Compound  Space group  Case  Functional  Remark  Shortest Zn-Se bond (at the Se core) [Å]  Longest Zn-Se bond (at the Se core) [Å]  Shortest Se-Se bond (at the Se core) [Å]  Longest Se-Se bond (at the Se core) [Å]
ZnSe  F-43m  Frank partial of interstitial type, Burgers vector 1/3⟨111⟩, line along ⟨110⟩, fault plane (111), lowest core structure found, dipole array with cores 20 Å apart  r2SCAN  not checked against measurements  2.39  2.94  2.42  2.43